DFT results

Hf2ZnGa (Amm2) / DFT (r2SCAN) / compression modulus: 129 GPa